Relaxed structures from a DFT study of Mo at the coincidence interface of Cu(111) with Ta-terminated WC-type TaN(0001)

They can include metastable forms and reference structures, such as a clean host or a free molecule. Learned potentials proposed many of the starting structures, and made any amorphous part.

A periodic cell (Cu83MoN27Ta36), relaxed in r2SCAN with the first 30 atoms held:
147
Lattice="7.5849 4.3791 0 -7.5849 4.3791 0 0 0 25.7241" pbc="T T T"
N 2.486 1.462 21.23
N -0.05 2.927 21.23
N 5.007 2.927 21.23
N -2.579 4.377 21.23
N 2.478 4.377 21.23
N 7.535 4.377 21.23
N -0.042 5.841 21.23
N 5.015 5.841 21.23
N 2.478 7.306 21.23
Ta -0.865 1.463 22.699
Ta -3.431 2.9 22.699
Ta 1.626 2.899 22.699
Ta -5.96 4.403 22.699
Ta -0.904 4.404 22.699
Ta 4.153 4.404 22.699
Ta -3.393 5.842 22.699
Ta 1.664 5.842 22.699
Ta -0.902 7.279 22.699
Cu -1.906 1.466 25.014
Cu 0.795 1.462 24.975
Cu -5.442 3.501 25.014
Cu -0.385 3.5 25.014
Cu 4.672 3.501 25.014
Cu -2.908 3.8 25.014
Cu 2.149 3.8 25.014
Cu -4.434 5.844 25.014
Cu -1.733 5.841 24.975
Cu 0.622 5.845 25.014
Cu 3.324 5.841 24.975
Cu -0.38 8.179 25.014
Cu -0.482 0.773 1.361
Cu -4.219 2.918 1.363
Cu -1.731 2.923 1.354
Cu 0.837 2.918 1.363
Cu 3.325 2.924 1.355
Cu -5.549 5.081 1.364
Cu -0.492 5.081 1.363
Cu 4.565 5.081 1.364
Cu -3.009 5.151 1.365
Cu 2.047 5.151 1.361
Cu -1.69 7.295 1.362
Cu 0.798 7.304 1.358
Cu -2.99 2.188 3.425
Cu -0.462 2.203 3.424
Cu 2.067 2.188 3.423
Cu -6.797 4.384 3.427
Cu -4.259 4.385 3.424
Cu -1.738 4.381 3.425
Cu 0.798 4.387 3.42
Cu 3.318 4.384 3.424
Cu 5.855 4.384 3.419
Cu -2.992 6.582 3.422
Cu -0.461 6.567 3.426
Cu 2.067 6.581 3.422
Cu -1.721 1.467 5.48
Cu 0.803 1.468 5.484
Cu -5.524 3.655 5.482
Cu -2.994 3.655 5.489
Cu -0.463 3.66 5.484
Cu 2.064 3.656 5.481
Cu 4.592 3.66 5.481
Cu -4.254 5.849 5.485
Cu -1.733 5.846 5.478
Cu 0.805 5.848 5.486
Cu 3.329 5.846 5.482
Cu -0.466 8.031 5.49
Cu -0.449 0.729 7.543
Cu -4.265 2.922 7.546
Cu -1.718 2.931 7.547
Cu 0.8 2.932 7.543
Cu 3.33 2.933 7.547
Cu -5.513 5.116 7.537
Cu -0.467 5.131 7.534
Cu 2.071 5.112 7.547
Cu 4.607 5.129 7.536
Cu -1.742 7.305 7.545
Cu -2.994 5.114 7.551
Cu 0.802 7.305 7.564
Cu -2.995 2.236 9.598
Cu -0.456 2.164 9.604
Cu 2.051 2.216 9.592
Cu -6.733 4.391 9.623
Cu -4.257 4.365 9.608
Cu -1.707 4.405 9.601
Cu 0.77 4.393 9.594
Cu 3.39 4.406 9.598
Cu 5.882 4.396 9.597
Cu -3.021 6.55 9.628
Cu 2.052 6.526 9.628
Cu -0.502 6.62 9.61
Cu -1.84 1.465 11.66
Cu -5.441 3.495 11.699
Cu -0.433 3.526 11.664
Cu 4.763 3.543 11.684
Cu -2.905 3.79 11.697
Cu -4.398 5.767 11.675
Cu -1.738 5.845 11.736
Cu 0.611 5.886 11.681
Cu 3.416 5.917 11.735
Cu -0.355 8.193 11.707
Cu 0.813 1.482 11.752
Mo 2.166 3.801 11.786
Ta -0.877 1.452 14.01
Ta -3.429 2.909 14.023
Ta -5.962 4.389 14.017
Ta -0.89 4.404 14.012
Ta 4.147 4.389 14.011
Ta 1.663 5.826 14.003
Ta -3.394 5.853 14.011
Ta -0.895 7.287 14.022
Ta 1.614 2.886 14.066
N 2.499 1.449 15.502
N -0.07 2.93 15.504
N 5.007 2.926 15.489
N -2.575 4.384 15.476
N 2.479 4.378 15.486
N 7.535 4.378 15.485
N -0.04 5.84 15.486
N 5.012 5.842 15.485
N 2.481 7.305 15.485
Ta -0.893 1.462 16.911
Ta -3.418 2.922 16.909
Ta 1.637 2.92 16.924
Ta -5.945 4.379 16.912
Ta -0.891 4.382 16.911
Ta 4.167 4.382 16.912
Ta -3.417 5.84 16.911
Ta 1.639 5.842 16.911
Ta -0.89 7.3 16.911
N 2.483 1.46 18.362
N -0.05 2.922 18.362
N 5.009 2.922 18.36
N -2.576 4.381 18.359
N 2.481 4.382 18.361
N 7.537 4.381 18.36
N -0.046 5.841 18.36
N 5.009 5.842 18.359
N 2.481 7.301 18.359
Ta -0.891 1.461 19.806
Ta -3.418 2.922 19.805
Ta 1.638 2.922 19.808
Ta -5.947 4.38 19.806
Ta -0.89 4.381 19.806
Ta 4.167 4.381 19.806
Ta -3.419 5.841 19.806
Ta 1.638 5.841 19.806
Ta -0.89 7.301 19.806

A periodic cell (Cu83MoN27Ta36), relaxed in r2SCAN with the first 30 atoms held:
147
Lattice="7.5849 4.3791 0 -7.5849 4.3791 0 0 0 25.7241" pbc="T T T"
N 2.486 1.462 21.23
N -0.05 2.927 21.23
N 5.007 2.927 21.23
N -2.579 4.377 21.23
N 2.478 4.377 21.23
N 7.535 4.377 21.23
N -0.042 5.841 21.23
N 5.015 5.841 21.23
N 2.478 7.306 21.23
Ta -0.865 1.463 22.699
Ta -3.431 2.9 22.699
Ta 1.626 2.899 22.699
Ta -5.96 4.403 22.699
Ta -0.904 4.404 22.699
Ta 4.153 4.404 22.699
Ta -3.393 5.842 22.699
Ta 1.664 5.842 22.699
Ta -0.902 7.279 22.699
Cu -1.906 1.466 25.014
Cu 0.795 1.462 24.975
Cu -5.442 3.501 25.014
Cu -0.385 3.5 25.014
Cu 4.672 3.501 25.014
Cu -2.908 3.8 25.014
Cu 2.149 3.8 25.014
Cu -4.434 5.844 25.014
Cu -1.733 5.841 24.975
Cu 0.622 5.845 25.014
Cu 3.324 5.841 24.975
Cu -0.38 8.179 25.014
Cu -0.48 0.758 1.363
Cu -4.217 2.904 1.36
Cu -1.731 2.91 1.355
Cu 0.839 2.902 1.361
Cu 3.328 2.91 1.355
Cu -5.548 5.068 1.362
Cu -3.009 5.138 1.362
Cu -0.49 5.067 1.362
Cu 2.047 5.138 1.361
Cu 4.566 5.066 1.361
Cu -1.689 7.282 1.361
Cu 0.798 7.289 1.355
Cu -2.988 2.161 3.421
Cu -0.461 2.177 3.421
Cu 2.071 2.162 3.422
Cu -6.793 4.356 3.422
Cu -4.256 4.36 3.416
Cu -1.736 4.358 3.424
Cu 0.8 4.358 3.417
Cu 3.32 4.358 3.422
Cu 5.858 4.359 3.417
Cu -0.459 6.541 3.424
Cu -2.987 6.555 3.424
Cu 2.07 6.555 3.421
Cu -1.721 1.428 5.48
Cu 0.805 1.429 5.475
Cu -5.515 3.621 5.48
Cu -2.992 3.616 5.479
Cu -0.461 3.618 5.481
Cu 2.067 3.618 5.483
Cu 4.598 3.624 5.478
Cu -4.25 5.809 5.48
Cu -1.723 5.807 5.486
Cu 0.81 5.805 5.476
Cu 3.333 5.807 5.484
Cu -0.459 7.996 5.482
Cu -0.451 0.685 7.54
Cu -4.259 2.875 7.547
Cu -1.728 2.881 7.54
Cu 0.802 2.875 7.541
Cu 3.343 2.886 7.539
Cu -5.51 5.075 7.536
Cu -2.989 5.065 7.54
Cu -0.448 5.065 7.535
Cu 4.607 5.077 7.546
Cu 0.811 7.249 7.537
Cu -1.722 7.263 7.538
Cu 2.077 5.059 7.552
Cu -0.476 2.116 9.598
Cu -3.01 2.169 9.615
Cu 2.069 2.166 9.588
Cu -6.742 4.322 9.584
Cu -4.257 4.322 9.604
Cu -1.699 4.341 9.589
Cu 0.812 4.314 9.612
Cu 3.386 4.341 9.614
Cu 5.871 4.331 9.608
Cu -2.977 6.501 9.594
Cu -0.471 6.516 9.581
Cu 2.058 6.478 9.622
Cu -4.301 5.778 11.623
Cu -0.398 7.991 11.605
Cu -1.895 1.382 11.69
Cu -5.431 3.443 11.71
Cu -0.449 3.525 11.659
Cu 4.692 3.467 11.704
Cu -2.917 3.72 11.664
Cu 2.174 3.729 11.675
Cu 0.66 5.742 11.68
Cu -1.72 5.78 11.731
Cu 3.333 5.785 11.745
Mo 0.808 1.399 11.873
Ta -0.877 1.467 14.032
Ta -3.436 2.901 14.017
Ta 1.621 2.918 14.029
Ta -5.95 4.403 14.039
Ta -0.905 4.415 14.011
Ta 4.149 4.412 14.024
Ta -3.393 5.853 14.005
Ta 1.666 5.852 14.021
Ta -0.909 7.287 14.001
N 2.483 1.471 15.489
N -0.053 2.933 15.49
N 5.006 2.929 15.481
N -2.578 4.387 15.481
N 2.481 4.391 15.494
N 7.534 4.384 15.489
N -0.048 5.849 15.481
N 5.002 5.846 15.495
N 2.483 7.3 15.498
Ta -0.894 1.467 16.917
Ta -3.419 2.928 16.913
Ta 1.638 2.929 16.917
Ta -5.947 4.384 16.919
Ta -0.892 4.387 16.911
Ta 4.166 4.385 16.913
Ta -3.42 5.846 16.91
Ta 1.635 5.846 16.913
Ta -0.892 7.306 16.909
N 2.481 1.466 18.36
N -0.049 2.926 18.36
N 5.009 2.925 18.359
N -2.577 4.385 18.359
N 2.48 4.385 18.36
N 7.535 4.383 18.36
N -0.049 5.845 18.359
N 5.008 5.845 18.36
N 2.481 7.303 18.36
Ta -0.891 1.464 19.808
Ta -3.418 2.924 19.807
Ta 1.638 2.924 19.808
Ta -5.947 4.383 19.808
Ta -0.89 4.383 19.806
Ta 4.166 4.383 19.807
Ta -3.419 5.843 19.806
Ta 1.637 5.843 19.807
Ta -0.89 7.303 19.806

A periodic cell (Cu83MoN27Ta36), relaxed in r2SCAN with the first 30 atoms held:
147
Lattice="7.5849 4.3791 0 -7.5849 4.3791 0 0 0 25.7241" pbc="T T T"
N 2.486 1.462 21.23
N -0.05 2.927 21.23
N 5.007 2.927 21.23
N -2.579 4.377 21.23
N 2.478 4.377 21.23
N 7.535 4.377 21.23
N -0.042 5.841 21.23
N 5.015 5.841 21.23
N 2.478 7.306 21.23
Ta -0.865 1.463 22.699
Ta -3.431 2.9 22.699
Ta 1.626 2.899 22.699
Ta -5.96 4.403 22.699
Ta -0.904 4.404 22.699
Ta 4.153 4.404 22.699
Ta -3.393 5.842 22.699
Ta 1.664 5.842 22.699
Ta -0.902 7.279 22.699
Cu -1.906 1.466 25.014
Cu 0.795 1.462 24.975
Cu -5.442 3.501 25.014
Cu -0.385 3.5 25.014
Cu 4.672 3.501 25.014
Cu -2.908 3.8 25.014
Cu 2.149 3.8 25.014
Cu -4.434 5.844 25.014
Cu -1.733 5.841 24.975
Cu 0.622 5.845 25.014
Cu 3.324 5.841 24.975
Cu -0.38 8.179 25.014
Cu -0.481 0.77 1.364
Cu -4.22 2.915 1.362
Cu -1.734 2.924 1.354
Cu 0.839 2.917 1.362
Cu 3.327 2.92 1.354
Cu -5.55 5.082 1.363
Cu -0.493 5.08 1.364
Cu 4.565 5.082 1.365
Cu -3.008 5.151 1.362
Cu 2.046 5.152 1.363
Cu -1.692 7.296 1.364
Cu 0.8 7.304 1.354
Cu -2.99 2.186 3.426
Cu -0.467 2.206 3.417
Cu 2.065 2.188 3.426
Cu -6.796 4.383 3.428
Cu -4.259 4.384 3.412
Cu -1.737 4.383 3.427
Cu 0.798 4.384 3.425
Cu 3.317 4.375 3.418
Cu 5.854 4.384 3.426
Cu -2.989 6.58 3.426
Cu -0.454 6.569 3.418
Cu 2.067 6.578 3.426
Cu -1.729 1.469 5.49
Cu 0.788 1.474 5.473
Cu 2.063 3.649 5.493
Cu -5.519 3.656 5.477
Cu -2.992 3.654 5.476
Cu -0.467 3.661 5.493
Cu 4.593 3.65 5.491
Cu -4.253 5.845 5.475
Cu 0.81 5.847 5.492
Cu 3.331 5.828 5.474
Cu -1.712 5.852 5.473
Cu -0.458 8.035 5.491
Cu -0.469 0.738 7.547
Cu -4.259 2.902 7.518
Cu -5.536 5.132 7.518
Cu -2.967 5.122 7.517
Cu 4.597 5.107 7.548
Cu -1.72 7.311 7.548
Cu -1.733 2.932 7.56
Cu 0.785 2.931 7.555
Cu 3.329 2.916 7.56
Cu -0.448 5.128 7.556
Cu 2.071 5.098 7.556
Cu 0.812 7.308 7.562
Cu -2.991 2.178 9.613
Cu -0.476 2.165 9.624
Cu 2.027 2.248 9.63
Cu -6.797 4.392 9.615
Mo -4.256 4.384 9.623
Cu -1.662 4.391 9.631
Cu 0.801 4.384 9.633
Cu 3.363 4.386 9.625
Cu 5.858 4.384 9.622
Cu 2.039 6.513 9.632
Cu -2.977 6.581 9.614
Cu -0.482 6.6 9.625
Cu 0.798 1.437 11.738
Cu -1.877 1.453 11.694
Cu -5.451 3.477 11.734
Cu -0.35 3.494 11.717
Cu 4.679 3.527 11.698
Cu -2.87 3.796 11.732
Cu 2.148 3.828 11.716
Cu 0.607 5.824 11.715
Cu -4.441 5.876 11.731
Cu -1.749 5.857 11.738
Cu 3.354 5.853 11.738
Cu -0.393 8.166 11.697
Ta -0.862 1.47 14.011
Ta -3.436 2.896 14.021
Ta 1.625 2.901 14.025
Ta -5.961 4.411 14.022
Ta -0.902 4.404 14.026
Ta 4.146 4.401 14.012
Ta -3.386 5.84 14.022
Ta 1.664 5.84 14.025
Ta -0.897 7.273 14.011
N 2.488 1.465 15.491
N -0.052 2.928 15.489
N 5.008 2.924 15.483
N -2.577 4.374 15.49
N 2.478 4.375 15.49
N 7.537 4.38 15.483
N -0.04 5.842 15.489
N 5.011 5.842 15.483
N 2.475 7.307 15.49
Ta -0.891 1.462 16.909
Ta -3.419 2.922 16.913
Ta 1.639 2.923 16.914
Ta -5.946 4.382 16.913
Ta -0.889 4.381 16.913
Ta 4.168 4.38 16.909
Ta -3.418 5.841 16.913
Ta 1.638 5.841 16.914
Ta -0.889 7.303 16.909
N 2.482 1.462 18.36
N -0.048 2.922 18.359
N 5.009 2.923 18.358
N -2.576 4.381 18.36
N 2.481 4.381 18.36
N 7.537 4.381 18.358
N -0.047 5.842 18.36
N 5.01 5.841 18.358
N 2.481 7.302 18.36
Ta -0.891 1.462 19.806
Ta -3.418 2.922 19.806
Ta 1.639 2.922 19.807
Ta -5.946 4.381 19.806
Ta -0.89 4.381 19.807
Ta 4.167 4.381 19.806
Ta -3.419 5.841 19.806
Ta 1.638 5.841 19.807
Ta -0.89 7.302 19.806

A periodic cell (Cu83MoN27Ta36), relaxed in r2SCAN with the first 30 atoms held:
147
Lattice="7.5849 4.3791 0 -7.5849 4.3791 0 0 0 25.7241" pbc="T T T"
N 2.486 1.462 21.23
N -0.05 2.927 21.23
N 5.007 2.927 21.23
N -2.579 4.377 21.23
N 2.478 4.377 21.23
N 7.535 4.377 21.23
N -0.042 5.841 21.23
N 5.015 5.841 21.23
N 2.478 7.306 21.23
Ta -0.865 1.463 22.699
Ta -3.431 2.9 22.699
Ta 1.626 2.899 22.699
Ta -5.96 4.403 22.699
Ta -0.904 4.404 22.699
Ta 4.153 4.404 22.699
Ta -3.393 5.842 22.699
Ta 1.664 5.842 22.699
Ta -0.902 7.279 22.699
Cu -1.906 1.466 25.014
Cu 0.795 1.462 24.975
Cu -5.442 3.501 25.014
Cu -0.385 3.5 25.014
Cu 4.672 3.501 25.014
Cu -2.908 3.8 25.014
Cu 2.149 3.8 25.014
Cu -4.434 5.844 25.014
Cu -1.733 5.841 24.975
Cu 0.622 5.845 25.014
Cu 3.324 5.841 24.975
Cu -0.38 8.179 25.014
Cu -0.492 0.757 1.361
Cu -4.231 2.901 1.361
Cu -1.743 2.906 1.356
Cu 0.824 2.901 1.363
Cu 3.315 2.909 1.355
Cu -5.562 5.063 1.361
Cu -3.025 5.136 1.361
Cu -0.504 5.064 1.361
Cu 2.033 5.131 1.361
Cu 4.552 5.065 1.361
Cu -1.703 7.278 1.362
Cu 0.784 7.286 1.356
Cu -3.013 2.156 3.426
Cu -0.486 2.171 3.425
Cu 2.044 2.156 3.415
Cu -6.818 4.35 3.424
Cu -4.282 4.351 3.419
Cu -1.767 4.354 3.417
Cu 0.773 4.355 3.42
Cu 3.297 4.353 3.424
Cu 5.837 4.356 3.411
Cu -0.485 6.534 3.426
Cu 2.044 6.544 3.417
Cu -3.013 6.55 3.424
Cu -1.753 1.423 5.485
Cu 0.769 1.421 5.476
Cu -5.553 3.599 5.472
Cu -3.03 3.609 5.488
Cu -0.509 3.621 5.472
Cu 2.031 3.609 5.474
Cu 4.572 3.621 5.471
Cu -4.286 5.799 5.473
Cu -1.766 5.803 5.487
Cu 0.772 5.796 5.486
Cu 3.297 5.796 5.489
Cu -0.493 7.989 5.488
Cu -1.78 2.871 7.549
Cu 0.729 2.88 7.519
Cu 3.312 2.878 7.515
Cu -5.559 5.042 7.518
Cu -0.512 5.069 7.541
Cu 4.565 5.07 7.546
Cu 0.761 7.231 7.55
Cu -1.765 7.251 7.548
Cu -0.497 0.672 7.553
Cu -4.309 2.856 7.552
Cu -3.039 5.049 7.552
Cu 2.026 5.038 7.554
Cu -3.064 2.15 9.622
Cu -0.567 2.083 9.621
Mo 2 2.155 9.623
Cu -6.817 4.285 9.608
Cu -4.302 4.284 9.628
Cu -1.741 4.317 9.612
Cu 3.334 4.348 9.618
Cu 5.789 4.312 9.623
Cu 0.711 4.354 9.623
Cu -3.021 6.457 9.618
Cu -0.539 6.529 9.621
Cu 1.997 6.463 9.625
Cu -1.964 1.366 11.729
Cu -5.537 3.427 11.707
Cu -0.448 3.429 11.709
Cu 4.556 3.416 11.704
Cu -2.964 3.715 11.666
Cu 2.066 3.763 11.694
Cu -1.808 5.773 11.748
Cu 0.543 5.769 11.734
Cu 3.273 5.791 11.745
Cu -0.478 8.102 11.659
Cu 0.715 1.372 11.761
Cu -4.51 5.699 11.783
Ta -0.871 1.478 14.036
Ta -3.429 2.91 14.014
Ta 1.632 2.898 14.006
Ta -5.943 4.419 14.025
Ta -0.894 4.414 14.017
Ta 4.167 4.419 14.019
Ta -3.385 5.855 14.049
Ta 1.663 5.854 14.023
Ta -0.898 7.284 14.009
N 2.494 1.47 15.495
N -0.045 2.936 15.486
N 5.014 2.938 15.492
N -2.574 4.386 15.494
N 2.482 4.385 15.483
N 7.539 4.386 15.488
N -0.037 5.85 15.487
N 5.016 5.851 15.493
N 2.482 7.316 15.489
Ta -0.887 1.469 16.915
Ta -3.415 2.929 16.913
Ta 1.643 2.929 16.911
Ta -5.944 4.387 16.915
Ta -0.886 4.387 16.913
Ta 4.17 4.388 16.913
Ta -3.414 5.848 16.919
Ta 1.642 5.848 16.912
Ta -0.885 7.309 16.911
N 2.483 1.468 18.361
N -0.044 2.927 18.36
N 5.013 2.928 18.361
N -2.573 4.385 18.361
N 2.483 4.385 18.359
N 7.54 4.385 18.36
N -0.044 5.846 18.359
N 5.011 5.846 18.36
N 2.484 7.306 18.36
Ta -0.889 1.464 19.807
Ta -3.417 2.924 19.807
Ta 1.64 2.925 19.807
Ta -5.945 4.383 19.807
Ta -0.888 4.383 19.807
Ta 4.168 4.383 19.807
Ta -3.417 5.843 19.808
Ta 1.639 5.843 19.806
Ta -0.888 7.303 19.807

A periodic cell (Cu84MoN27Ta36), relaxed in r2SCAN with the first 30 atoms held:
148
Lattice="7.5849 4.3791 0 -7.5849 4.3791 0 0 0 25.7241" pbc="T T T"
N 2.486 1.462 21.23
N -0.05 2.927 21.23
N 5.007 2.927 21.23
N -2.579 4.377 21.23
N 2.478 4.377 21.23
N 7.535 4.377 21.23
N -0.042 5.841 21.23
N 5.015 5.841 21.23
N 2.478 7.306 21.23
Ta -0.865 1.463 22.699
Ta -3.431 2.9 22.699
Ta 1.626 2.899 22.699
Ta -5.96 4.403 22.699
Ta -0.904 4.404 22.699
Ta 4.153 4.404 22.699
Ta -3.393 5.842 22.699
Ta 1.664 5.842 22.699
Ta -0.902 7.279 22.699
Cu -1.906 1.466 25.014
Cu 0.795 1.462 24.975
Cu -5.442 3.501 25.014
Cu -0.385 3.5 25.014
Cu 4.672 3.501 25.014
Cu -2.908 3.8 25.014
Cu 2.149 3.8 25.014
Cu -4.434 5.844 25.014
Cu -1.733 5.841 24.975
Cu 0.622 5.845 25.014
Cu 3.324 5.841 24.975
Cu -0.38 8.179 25.014
Cu -0.491 0.778 1.347
Cu -4.226 2.922 1.345
Cu -1.737 2.929 1.339
Cu 0.83 2.923 1.347
Cu 3.317 2.927 1.336
Cu -5.562 5.085 1.349
Cu -0.501 5.085 1.346
Cu 4.556 5.084 1.348
Cu -3.022 5.157 1.344
Cu 2.04 5.158 1.348
Cu -1.696 7.3 1.349
Cu 0.789 7.308 1.342
Cu -3.003 2.195 3.386
Cu -0.477 2.211 3.394
Cu 2.048 2.199 3.394
Cu -6.816 4.391 3.403
Cu -4.281 4.393 3.388
Cu -1.756 4.393 3.387
Cu 0.785 4.398 3.389
Cu 3.306 4.385 3.393
Cu 5.841 4.388 3.395
Cu -3.009 6.587 3.392
Cu -0.472 6.574 3.4
Cu 2.052 6.593 3.398
Cu -1.749 1.472 5.432
Cu 0.771 1.483 5.444
Cu -3.022 3.669 5.421
Cu -0.485 3.679 5.428
Cu 2.044 3.674 5.443
Cu 4.573 3.655 5.448
Cu 3.311 5.848 5.424
Cu -4.292 5.862 5.435
Cu -1.75 5.86 5.432
Cu -5.556 3.676 5.453
Cu 0.79 5.864 5.455
Cu -0.488 8.037 5.463
Cu -4.297 2.92 7.446
Cu -1.755 2.945 7.445
Cu -3.038 5.148 7.446
Cu -0.484 0.742 7.49
Cu 3.294 2.941 7.51
Cu 0.782 2.963 7.476
Cu -5.565 5.149 7.507
Cu 2.052 5.138 7.509
Cu 4.565 5.104 7.47
Cu -0.492 5.163 7.474
Cu -1.762 7.308 7.527
Cu 0.77 7.326 7.555
Cu -3.023 2.157 9.442
Cu -4.269 4.33 9.441
Cu -1.806 4.444 9.434
Cu -0.469 2.244 9.466
Cu 5.843 4.423 9.53
Cu 0.72 4.457 9.501
Cu 2.031 2.255 9.605
Cu -6.746 4.441 9.625
Cu 3.289 4.385 9.584
Cu 2.019 6.548 9.611
Cu -3.077 6.593 9.603
Cu -0.552 6.654 9.638
Cu -1.55 1.568 11.506
Cu -3.028 3.439 11.451
Cu -0.7 3.871 11.459
Cu 0.773 2.177 11.735
Cu 3.8 5.499 11.719
Cu -2.282 5.654 11.713
Cu 3.337 3.048 11.76
Cu 5.552 3.6 11.8
Cu 1.621 4.537 11.769
Mo -4.842 5.12 11.801
Cu -0.011 6.185 11.921
Cu 2.166 7.136 11.909
Cu 0.194 8.613 11.917
Ta -0.871 1.446 13.998
Ta -3.429 2.918 13.991
Ta 1.658 2.916 14.046
Ta -0.864 4.399 13.989
Ta -3.418 5.861 14.032
Ta -5.938 4.371 14.076
Ta 4.172 4.377 14.053
Ta 1.646 5.817 14.079
Ta -0.881 7.3 14.077
N 2.493 1.458 15.506
N -0.037 2.919 15.484
N 5.015 2.934 15.519
N -2.569 4.377 15.479
N 2.491 4.373 15.521
N 7.528 4.384 15.52
N -0.041 5.835 15.508
N 5.016 5.844 15.48
N 2.499 7.291 15.511
Ta -0.886 1.465 16.913
Ta -3.408 2.92 16.91
Ta 1.642 2.92 16.928
Ta -5.942 4.379 16.934
Ta -0.887 4.377 16.91
Ta 4.173 4.383 16.928
Ta -3.41 5.839 16.924
Ta 1.645 5.838 16.935
Ta -0.887 7.3 16.934
N 2.486 1.461 18.37
N -0.046 2.922 18.364
N 5.012 2.921 18.372
N -2.571 4.379 18.363
N 2.485 4.379 18.373
N 7.539 4.383 18.37
N -0.045 5.837 18.371
N 5.015 5.843 18.364
N 2.488 7.3 18.37
Ta -0.889 1.462 19.81
Ta -3.415 2.922 19.809
Ta 1.64 2.921 19.812
Ta -5.944 4.381 19.813
Ta -0.888 4.38 19.809
Ta 4.169 4.381 19.813
Ta -3.417 5.84 19.811
Ta 1.64 5.84 19.814
Ta -0.888 7.3 19.814

A periodic cell (Cu84MoN27Ta36), relaxed in r2SCAN with the first 30 atoms held:
148
Lattice="7.5849 4.3791 0 -7.5849 4.3791 0 0 0 25.7241" pbc="T T T"
N 2.486 1.462 21.23
N -0.05 2.927 21.23
N 5.007 2.927 21.23
N -2.579 4.377 21.23
N 2.478 4.377 21.23
N 7.535 4.377 21.23
N -0.042 5.841 21.23
N 5.015 5.841 21.23
N 2.478 7.306 21.23
Ta -0.865 1.463 22.699
Ta -3.431 2.9 22.699
Ta 1.626 2.899 22.699
Ta -5.96 4.403 22.699
Ta -0.904 4.404 22.699
Ta 4.153 4.404 22.699
Ta -3.393 5.842 22.699
Ta 1.664 5.842 22.699
Ta -0.902 7.279 22.699
Cu -1.906 1.466 25.014
Cu 0.795 1.462 24.975
Cu -5.442 3.501 25.014
Cu -0.385 3.5 25.014
Cu 4.672 3.501 25.014
Cu -2.908 3.8 25.014
Cu 2.149 3.8 25.014
Cu -4.434 5.844 25.014
Cu -1.733 5.841 24.975
Cu 0.622 5.845 25.014
Cu 3.324 5.841 24.975
Cu -0.38 8.179 25.014
Cu -0.489 0.79 1.343
Cu -4.225 2.935 1.347
Cu -1.737 2.939 1.339
Cu 0.835 2.933 1.35
Cu 3.321 2.938 1.342
Cu -5.554 5.098 1.348
Cu 4.553 5.096 1.345
Cu -3.014 5.168 1.345
Cu 2.04 5.168 1.347
Cu -1.693 7.312 1.346
Cu 0.79 7.319 1.337
Cu -0.498 5.093 1.351
Cu -3.004 2.217 3.39
Cu -0.472 2.232 3.393
Cu 2.062 2.219 3.401
Cu -6.806 4.415 3.387
Cu -4.267 4.417 3.39
Cu -1.748 4.406 3.401
Cu 0.791 4.412 3.397
Cu 3.306 4.411 3.399
Cu 5.839 4.415 3.378
Cu -2.995 6.606 3.394
Cu -0.47 6.591 3.393
Cu 2.052 6.613 3.392
Cu -1.748 1.509 5.425
Cu 0.796 1.515 5.436
Cu -5.536 3.711 5.434
Cu -3.011 3.694 5.443
Cu 4.579 3.694 5.436
Cu -1.735 5.874 5.445
Cu 0.787 5.884 5.446
Cu 3.303 5.891 5.434
Cu -0.488 8.082 5.412
Cu -0.47 3.694 5.451
Cu 2.057 3.696 5.458
Cu -4.256 5.89 5.45
Cu -0.474 0.811 7.444
Cu 0.764 7.382 7.442
Cu -4.292 2.984 7.484
Cu -1.751 2.977 7.479
Cu 0.808 2.991 7.514
Cu 3.334 2.981 7.519
Cu -2.994 5.15 7.507
Cu -5.516 5.196 7.498
Cu -0.467 5.151 7.522
Cu 2.042 5.161 7.508
Cu 4.553 5.173 7.46
Cu -1.738 7.342 7.462
Cu 5.841 4.464 9.416
Cu -3.062 2.252 9.52
Cu -0.47 2.305 9.495
Cu -6.79 4.52 9.494
Cu -2.957 6.587 9.54
Cu -0.467 6.632 9.514
Cu 1.943 6.663 9.473
Cu 2.1 2.322 9.598
Cu -4.286 4.428 9.562
Cu -1.717 4.4 9.586
Cu 3.311 4.471 9.585
Cu 0.804 4.455 9.65
Cu -0.636 0.988 11.452
Cu -1.482 7.498 11.488
Cu 4.67 4.947 11.563
Cu -2.232 2.884 11.71
Cu 0.868 7.999 11.725
Cu 1.611 1.588 11.826
Cu 3.823 2.607 11.78
Cu 0.018 3.335 11.802
Cu 2.201 4.2 11.834
Cu -1.996 5.245 11.828
Cu 0.287 5.728 11.783
Mo 2.875 6.575 11.791
Cu -4.19 4.547 11.922
Ta -0.873 1.471 13.977
Ta -3.424 2.916 14.047
Ta -0.882 4.375 14.05
Ta 4.142 4.363 14.018
Ta 1.636 5.822 14.047
Ta -0.885 7.276 13.988
Ta 1.634 2.902 14.065
Ta -5.94 4.363 14.059
Ta -3.418 5.837 14.091
N 2.48 1.451 15.523
N -0.05 2.912 15.498
N 5.011 2.921 15.495
N -2.571 4.387 15.521
N 2.484 4.37 15.51
N 7.537 4.373 15.483
N -0.062 5.836 15.506
N 5.01 5.826 15.486
N 2.484 7.286 15.505
Ta -0.892 1.453 16.908
Ta -3.415 2.915 16.927
Ta 1.638 2.915 16.932
Ta -5.949 4.375 16.93
Ta -0.891 4.375 16.927
Ta 4.17 4.376 16.918
Ta -3.418 5.837 16.937
Ta 1.635 5.834 16.928
Ta -0.89 7.299 16.912
N 2.48 1.458 18.375
N -0.05 2.915 18.369
N 5.012 2.921 18.368
N -2.575 4.376 18.373
N 2.482 4.378 18.369
N 7.535 4.378 18.364
N -0.049 5.84 18.367
N 5.012 5.836 18.364
N 2.481 7.296 18.37
Ta -0.891 1.46 19.808
Ta -3.418 2.919 19.812
Ta 1.638 2.92 19.814
Ta -5.947 4.378 19.812
Ta -0.89 4.379 19.812
Ta 4.167 4.379 19.81
Ta -3.418 5.839 19.815
Ta 1.637 5.839 19.812
Ta -0.89 7.3 19.809
